{"formula": "a-HfO₂ slab with 6.7 surface OH per nm²", "case": "reaction O-H* + HfCp(NMe2)3 → O-Hf(C5H5)(NMe2)2* + HNMe2 (HfCp(NMe2)3 = (cyclopentadienyl)tris(dimethylamido)hafnium) at a full inhibitor layer of methanesulfonic acid (bound by MeSO3H + OH* → CH3SO3* + H2O; 4.2 per nm²), 1.19 nm² cell", "xc": "rev-vdW-DF2//r²SCAN+rVV10", "remark": "not checked against measurements; a higher saddle may lie on the way; an unconfirmed saddle; one patch of a glass that a learned potential made", "saddle-point energy relative to the isolated reactants [eV]": 2.32, "reaction barrier from the adsorbed state [eV]": 3.00, "transition-state energy difference between the inhibited and uninhibited surfaces (inhibited − uninhibited, each at its best site) [eV]": 3.72}
{"formula": "a-SiO₂ slab with 4.1 surface OH per nm²", "case": "reaction O-H* + WCl5 → O-WCl4* + HCl at a full inhibitor layer of acetic acid (bound by AcOH + OH* → C2H3O2* + H2O; 3.4 per nm²), 1.45 nm² cell, gas at 10 Pa", "xc": "transition-state theory on HSE06-D3(BJ)//r²SCAN+rVV10", "remark": "not checked against measurements; one patch of a glass that a learned potential made; the slab has a lower form; with estimated vibrations", "common logarithm of the forward reaction rate coefficient (per second, from the adsorbed state) at 400 °C": -7.5}
{"formula": "S guest atom in an interstitial hole of the asymmetric 70° (10 6̄ 4̄ 1)/(8 6̄ 2̄ 9̄) grain boundary of A3 (hcp) Ru", "case": "site ranked 2 of 76 from the most stable by a learned potential, 0.99 solute atoms per nm²", "xc": "RPBE", "remark": "not checked against measurements; the solute changed the boundary's structure", "segregation energy, E_seg = E(segregated) − E(most stable site in bulk Ru) [eV]": -2.57}
{"formula": "scission of CHNH* into HCN* and H* on the (011) face of PtSi terminated by Si (axes b < a < c)", "xc": "r²SCAN+rVV10//rev-vdW-DF2", "remark": "not checked against measurements", "ΔrE for separately adsorbed species [eV]": -0.11}
{"formula": "amorphous In-Ga-Zn oxide (In:Ga:Zn = 4:2:3)", "case": "Zn atom (bonded to 4 O; 2.55 Å from the defect) at an O vacancy holding one H (charge -1; as H on metal; the missing O was bonded to 1 In, 1 Ga and 2 Zn; nearest metals In at 1.4 Å, In at 2.1 Å, In at 2.1 Å, Zn at 3.0 Å and Ga at 3.4 Å)", "xc": "DFT-r2SCAN", "remark": "such values missed their lab check; a learned potential made the glass; metals trap two of the electrons, and in HSE06 such forms are almost never as stable as charge +1", "⁶⁷Zn quadrupolar coupling constant C_Q [MHz]": 45.7, "electric field gradient asymmetry parameter": 0.36}
{"formula": "zinc-blende SiGe", "sg": "F-43m", "case": "Ta on Si's site, an ordered alloy, net spin 0 μB at charge +1 and 1 μB at charge 0, in a metastable form at charge +1", "xc": "DFT-HSE06", "configuration coordinate displacement ΔQ for the +1/0 transition [amu^½ Å]": 0.83, "peak atomic displacement for the +1/0 charge-state pair [Å]": 0.03}
{"formula": "gas-phase dissociative electron attachment e⁻ + CuCl(py) → Cu(py) + Cl⁻", "case": "py: pyridine", "xc": "PBE0-D3(BJ)//ωB97X-D3(BJ)", "remark": "not checked against measurements", "reaction threshold energy from thermochemistry at 0 K [eV]": 1.44}
{"formula": "cubic RuAl (ruthenium monoaluminide)", "sg": "Pm3̄m", "case": "freestanding 1.05 nm thick membrane with (110) surface orientation, made, 5 atomic layers, with 7.9 H atoms/nm² adsorbed in an ordered layer on the top face", "xc": "PBEsol on rescaled r²SCAN geometries", "remark": "not checked against measurements", "adsorption energy per H atom relative to ½ H₂ (negative = bound, no ZPE) [eV]": -0.94}
{"formula": "O-deficient orthorhombic Pca2_1 ZrO₂ with uncompensated vacancies on 1.56% of the O sites", "case": "(111) film at 0% biaxial strain, Zr32O63 cell", "xc": "r²SCAN+rVV10", "effective coordination number of Zr": 6.6, "mean bond distance of Zr to its bonded neighbours [Å]": 2.145, "effective coordination number of O": 3.4, "mean bond distance of O to its bonded neighbours [Å]": 2.144}
{"formula": "O vacancy near the Al₂O₃/4H-SiC(0001) interface", "case": "0.5 Å into the amorphous Al2O3 from interface 2, the C face, (000-1), of 4H-SiC against Al2O3, at a site bonded to 1 Al + 1 C, Fermi level at the VBM of 4H-SiC, against O2 molecules", "xc": "DFT-HSE06", "remark": "one site in one model; not converged with the cell's size; not checked against measurements", "defect formation energy in charge state -2 [eV]": 5.63}
{"formula": "gaseous BCl2Br⁺", "case": "doublet, cation of: bromodichloroborane", "xc": "ωB97X-D3(BJ)", "ZPE [eV]": 0.185}
{"formula": "the gas-phase dissociative electron attachment e⁻ + ZrCl(NMe2) → ZrCl⁻ + NMe2", "xc": "ωB97M-V//ωB97X-D3(BJ)", "remark": "not checked against measurements; a ground state's spin is unsure", "reaction threshold energy from thermochemistry at 0 K [eV]": 2.83}
{"formula": "Al", "sg": "Fm-3m", "case": "cleavage through a sheet of interstitial N in the (111) plane, 3.63 N per nm² or 1 per 4 primitive cells of the plane, neutral cell, cut between atomic planes 2.30 Å apart", "xc": "PBEsol on rescaled r²SCAN geometries", "remark": "not checked against measurements", "W_sep(with N) − W_sep(pure) per N atom for rigid cleavage [eV]": -0.20, "critical stress σc for rigid cleavage, estimated at the r²SCAN peak-stress opening [GPa]": 14.2, "peak traction change Δσ_max/σ_max,0 relative to the pure crystal (estimated at the r²SCAN peak opening) [%]": 17.2}
{"formula": "amorphous In-Ga-Zn oxide (In:Ga:Zn = 5:1:3)", "case": "In atom (neighbours O at 2.04, 2.07, 2.12 and 2.17 Å; nearest metal Zn at 2.95 Å; 2.57 Å from the defect) at an O vacancy (charge +1; the missing O was bonded to 4 In; nearest metals In at 2.0 Å, In at 2.3 Å, In at 2.4 Å, In at 2.6 Å and In at 3.7 Å)", "xc": "HSE06 on r²SCAN geometries", "remark": "not checked against measurements; a learned potential made the glass; it may ionize in a larger cell; this method's Ga and In couplings were 30 to 70% too small in two measured radicals; the isotropic part lacks core polarization; this form is never the stable one in HSE06", "A_iso(¹¹⁵In) [MHz]": 66.3, "principal hyperfine parameter Aii of ¹¹⁵In (smallest in magnitude) [MHz]": 64.1, "¹¹⁵In hyperfine interaction along the principal axis of second-strongest coupling [MHz]": 64.2, "largest-magnitude principal value of the ¹¹⁵In hyperfine tensor [MHz]": 70.6}
{"formula": "monoclinic Al1 Cu1", "sg": "C2/m", "case": "hop of a host Cu atom into an adjacent Cu vacancy, 2.54 Å jump with fractional vector 0.11, 0, -0.23, from the 2a Cu site to the 4i Cu site whose nearest neighbor is Al at 2.49 Å, cell with β = 125°", "xc": "DFT-PBEsol", "remark": "not checked against measurements", "migration barrier [eV]": 1.12, "saddle-point energy relative to the final state of the forward jump [eV]": 0.85}
{"formula": "gaseous Ni(NH3)", "case": "name: amminenickel", "xc": "ωB97X-D3(BJ)", "remark": "a ground state's spin is unsure", "nickel–nitrogen distance [Å]": 2.030}
{"formula": "O-doped wurtzite Al₀.₇₅Sc₀.₂₅N with O on 6.25% of anion sites and charge-compensating vacancies on 2.08% of cation sites", "case": "(0001) film at 0% biaxial strain, one quasi-random Al35Sc12N45O3 cell", "xc": "DFT-PBEsol", "remark": "not checked against measurements", "longitudinal bulk acoustic wave velocity along the c axis, open circuit [km/s]": 9.01}
{"formula": "the gas-phase addition VOCl3 + CH3OH → V(CH3O)(OH)Cl3", "xc": "CCSD(T)//ωB97X-D3(BJ)", "remark": "not checked against measurements; its basis overbinds saddles with such heavy atoms, so the barrier is probably too low", "ΔH‡ (298 K, singlet path, vs. separated reactants) [kJ mol⁻¹]": 129.5}
{"formula": "Cl-terminated Si(001)-(2×1) with rebonded SB steps", "case": "reaction SiH4(g) + Cl* → H* + SiH3Cl(g) (exchange with a surface group; the two bonds swap partners) at a surface Si atom that is rebonded to a step, 4.73 nm² cell", "xc": "r²SCAN+rVV10", "new H-Si bond length in the product [Å]": 1.49}
{"formula": "Si dangling bond back-bonded to three C atoms near the SiO₂/4H-SiC(112̄0) interface", "case": "0.8 Å into the 4H-SiC from interface 1, Fermi level at the VBM of 4H-SiC, against H2 molecules", "xc": "HISS", "remark": "one site in one model; not checked against measurements", "defect formation energy at charge +1, measured from the H-passivated configuration of the site [eV]": -0.16, "defect formation energy at charge 0, measured from the H-passivated configuration of the site [eV]": 1.69, "defect formation energy at charge -1, measured from the H-passivated configuration of the site [eV]": 5.02}
{"formula": "HCl-covered AlN(101̄0) (6.5 HCl/nm², initially bare)", "case": "0.93 nm² cell", "xc": "rev-vdW-DF2//r²SCAN+rVV10", "vacuum potential energy step change from the unmodified surface, relative to the deep-slab potential [eV]": 2.04}
{"formula": "surface reaction CH₃CH_ads → CH₃C_ads + H_ads on RhAl(110), Al/Rh termination", "xc": "rev-vdW-DF2", "length of the breaking C-H bond in the transition state [Å]": 1.60, "magnitude of the imaginary frequency at the transition state in the rigid-slab approximation [cm⁻¹]": 689, "net QTAIM charge on the adsorbate in the transition state [e]": -0.78, "ZPE(TS) − ZPE(reactant state) [eV]": -0.13}
{"formula": "zinc-blende gallium monoarsenide", "sg": "F4̄3m", "case": "Ga-on-As antisite, charge -1, spin 1/2, about C3v symmetry, nucleus: Ga with 3 As at 2.45 to 2.46 Å and 1 Ga at 2.55 Å, 2.55 Å from the atom with the most spin", "xc": "DD-PBE0 on HSE06 geometries", "atomic spin population (Voronoi partitioning) [electrons]": 0.199}
{"formula": "HfO₂:Ti (Pca2₁, Ti on 18.8% of cation sites)", "case": "stress-free, one quasi-random Hf26Ti6O64 cell", "xc": "r²SCAN+rVV10", "remark": "not checked against measurements", "average ion-clamped dielectric constant ε∞": 5.13}
{"formula": "Rh(CH₂CHCH₂)(CO)₂* on the Si-terminated RhSi(011) surface (MnP structure type, axes b < a < c)", "xc": "RPBE//rev-vdW-DF2", "remark": "the same calculation in rev-vdW-DF2 missed its lab check", "adsorption energy ΔE_ads (exothermic negative) [eV]": -1.04, "formation energy ΔEf with respect to solid rhodium and gaseous CH₄, H₂O and H₂ [eV]": 6.68}
{"formula": "gaseous Nb(C9H20N3)(NMe2)4 (C9H20N3 has SMILES CCN=C([N-]C(C)(C)C)N(C)C)", "case": "from the crystal with space group P21/c, 4 formula units per primitive cell, hypothetical packing copied from the Ta analogue", "xc": "rev-vdW-DF2", "total dipole moment μ_tot [D]": 1.42, "lowest harmonic vibrational wavenumber [cm⁻¹]": 34, "average length of the Nb–N bonds [Å]": 2.130}
{"formula": "isolated W⁰–Bi⁰ atom pair", "case": "lowest electronic state found, head-on collision, by centre-of-mass energy", "xc": "scalar-relativistic PBE0", "remark": "not checked against measurements; lacks spin-orbit coupling, which matters here", "distance of closest approach at 1 eV [Å]": 2.079, "distance of closest approach at 3 eV [Å]": 1.994, "distance of closest approach at 10 eV [Å]": 1.823, "distance of closest approach at 30 eV [Å]": 1.597, "distance of closest approach at 100 eV [Å]": 1.304}
{"formula": "SiH(CH3)2 adsorbed on Ni(111)", "xc": "rev-vdW-DF2", "remark": "this method missed its lab check", "ΔEf (vs. CH₄(g), SiH₄(g), H₂(g)) [eV]": -1.08}
{"formula": "diamond-cubic germanium", "sg": "Fd3̄m", "case": "Ti in an interstitial position, net spin 2 μB at charge +2 and 3 μB at charge +1", "xc": "HISS", "remark": "such values missed their lab check", "full width at half maximum of the emission band at 0 K for electron capture at charge +2 [eV]": 0.07, "0 K emission peak width (FWHM) for capture of a VBM hole by the +1 charge state [eV]": 0.07}
{"formula": "Sn on Ga's site with added F near the interface of amorphous SiO₂ on amorphous InGaZnO₄ (model 2)", "case": "2.5 Å into the amorphous InGaZnO4 from interface 1", "xc": "DFT-HSE06", "remark": "one site in one model; its depth differs with its charge", "net spin magnetic moment in charge state +2 [μ_B]": 0.00}
{"formula": "non-crystalline InGaZnO₄", "case": "O atom (bonded to 1 In and 2 Ga; to 1 In and 3 Ga without the defect; 2.52 Å from the defect) at an O vacancy (charge +2; the missing O was bonded to 2 In and 1 Ga; nearest metals Ga at 2.4 Å, In at 2.5 Å, In at 2.5 Å, Ga at 3.0 Å and Zn at 3.1 Å)", "xc": "DFT-r2SCAN", "remark": "not checked against measurements; a learned potential made the glass; without the cell's charged background, about 0.2 eV higher per unit of positive charge; with the core hole its sign may differ", "initial-state chemical shift of the O 1s binding energy from its mean in the defect-free film [eV]": 0.79, "ΔEB(O 1s, initial state) with respect to the same site in the defect-free cell [eV]": 0.34}
{"formula": "4H-SiC", "sg": "P63mc", "case": "vanadium (V, which isn't a vacancy) on Si's site next to interstitial H, 4H polytype, charge +2, C3v symmetry, local vibrational mode: the only one found about its light atoms, mainly a stretch of C-H", "xc": "DFT-r2SCAN", "remark": "further local modes may be missing", "deuterium isotopic shift Δν in the harmonic approximation (D substituted for the defect H) [cm⁻¹]": -849.4, "harmonic H/D frequency ratio with the defect's H replaced by D": 1.372, "harmonic wavenumber shift on replacing ¹²C with ¹³C at a neighboring site 1.09 Å from the defect H atom [cm⁻¹]": -7.2}